Simulation summary

1. Ta₅AlSi₂ (Fmmm, #69): r2SCAN meta-GGA electronic density of states near the Fermi level (within about 0.4 eV) 0.258 states/eV per atom
2. AgCu9 (P4/mmm): PET-OMAD-S (machine-learned potential) mean atomic volume 11.9 Å³ per atom
3. Au3NbTe4 (P-43m), Bi substituting for Te, 1 in 16: optB86b-vdW (remark: doubtful) substitutional energy 0.99 eV
4. ScIn₄GaN₆ (P3, #143), Pb atom occupying an In lattice site (PbIn) (site 1 of 2), 1 in 12: DFT-LDA (remark: doubtful: it includes the strain energy of another functional's geometry) substitutional energy 1.89 eV
5. Cs₃ReO₅ (Cmcm, #63), neutral O vacancy (VO) (site 2 of 3), 36-atom cell: HSE06 hybrid DFT calculated maximum bandgap in the neighbourhood of the Fermi energy 2.255 eV, calculated E_LUMO − E_HOMO 1.953 eV
6. Cd3Zn5S2Te6 (Cm), neutral S vacancy (next to 1 Cd and 3 Zn), 32-atom cell: HSE06 hybrid DFT calculated maximum bandgap in the neighbourhood of the Fermi energy 1.596 eV, calculated E_LUMO − E_HOMO 1.596 eV
7. HfV₂B₆ (P3̄1m, #162), Ga atom occupying a B lattice site (Ga_B), 1 in 18: DFT (PBEsol) electronic density of states near the Fermi level (within about 0.4 eV) 0.423 states/eV per atom
8. Sn5Ge8C (Cm), Si substituting for Sn (site 5 of 5), 1 in 15: PET-OMAD-S (machine-learned potential) substitutional energy -0.20 eV
9. Ti3FeRh2 (P4/mmm): HSE06 hybrid DFT electronic density of states near the Fermi level (within about 0.2 eV) 0.515 states/eV per atom
10. RuRh₂Al₃ (P4/mmm, #123), neutral Al vacancy (VAl) (14-fold site), 24-atom cell, from the pure elements: PET-OMat-S (machine-learned potential) ΔEf 3.89 eV
11. TlNbOBr₄ (C2, #5), nanosheet, 1 layer: rVV10 directionally averaged hole effective mass (harmonic mean) 0.619 m_0
12. TiNiSi-type LaPdSn: MS-PBEl (remark: doubtful: it includes the strain energy of another functional's geometry) formation energy -1.00 eV/atom
13. β-Ti3Au (Pm-3n), V substituting for Au, 1 in 8: r2SCAN meta-GGA substitutional energy 2.25 eV
14. TaNb₂AlB₈ (P6/mmm, #191), Ti atom occupying a Ta lattice site (TiTa), 1 in 4: r2SCAN+rVV10+SOC electronic density of states near the Fermi level (within about 0.4 eV) 0.238 states/eV per atom
15. YHf₄Co₅ (P4/mmm, #123), (101) surface plane, 9.2 Å film: HSE12s work function 3.69 eV
16. Zn₃Al₂Te₆ (R3, #146), neutral Al antisite on the Zn site (AlZn), 33-atom cell, from the pure elements: PET-MAD-S 1.6 (machine-learned potential) ΔEf 0.21 eV
17. ordered Mn₃Si₁.₅Ge₀.₅ (R3m, #160): SCAN+rVV10 net magnetization 1.56 μB per atom
18. HfTiFeIr (F-43m), (110) surface, 8.8 Å film: DFT (PBEsol) work function 4.38 eV
19. VNbO₄ (P2/c, #13): DFT (PBEsol) net magnetization 0.33 μB per atom
20. Ru₃CuAl₄ (Pmmm, #47), neutral Cu vacancy (VCu), 32-atom cell: DFT (PBEsol) electronic density of states near the Fermi level (within about 0.4 eV) 0.389 states/eV per atom
21. Hg2SeTe (Pmn21), (110) surface, 4.0 Å film: optB88-vdW calculated bandgap energy 2.30 eV
22. In₇Sn₅ (Pmm2, #25), Al atom occupying a Sn lattice site (AlSn) (next to 6 In and 6 Sn), 20% Al: DFT (PBEsol) (remark: doubtful) electronic density of states near the Fermi level (within about 0.4 eV) 0.449 states/eV per atom
23. MgAgInSe₃ (Cm, #8): LAK (remark: doubtful: it includes the strain energy of another functional's geometry) formation energy -0.86 eV/atom
24. Pt3B2 (R-3c), N substituting for B, 1 in 16: r2SCAN+rVV10+SOC electronic density of states near the Fermi level (within about 0.4 eV) 0.209 states/eV per atom
25. YRu₆As₄ (P6̄m2, #187): HSE06 hybrid DFT electronic density of states near the Fermi level (within about 0.4 eV) 0.351 states/eV per atom
26. YNi₄In (F4̄3m, #216), Fe atom occupying a Ni lattice site (FeNi), 1 in 16: DFT (PBEsol) (remark: doubtful) net magnetic moment of the simulation cell (spin only) 3.044 μB
27. Co₅PdNi₆ (Cmmm, #65), (010) surface plane, 10.4 Å film: r2SCAN meta-GGA electronic density of states near the Fermi level (within about 0.2 eV) 0.885 states/eV per atom, spin polarization near the Fermi level -69.81 %, maximum local spin moment 2.157 μB
28. NbW₄CrN₆ (P6̄m2, #187): DFT (PBEsol) (remark: not the ground state) electronic density of states near the Fermi level (within about 0.4 eV) 0.576 states/eV per atom, spin polarization near the Fermi level 7.19 %, maximum local spin moment 0.406 μB
29. Y₅Sc₃ (P4mm, #99), neutral Sc antisite on the Y site (ScY) (site 2 of 4), 32-atom cell: DFT (PBEsol) electronic density of states near the Fermi level (within about 0.4 eV) 1.684 states/eV per atom
30. RhCuSe₄ (P2/m, #10): AM05 electronic density of states near the Fermi level (within about 0.4 eV) 0.288 states/eV per atom
31. LaOsGe₃ (I4mm, #107), (100) surface plane, 8.8 Å film: r2SCAN+D3(BJ) work function 4.25 eV
32. Mo4S2Se5Te (Pm), V substituting for Mo (next to 2 S, 3 Se and 1 Te), 1 in 16: HSE06+D3(BJ) (remark: doubtful: it includes the strain energy of another functional's geometry) substitutional energy 0.11 eV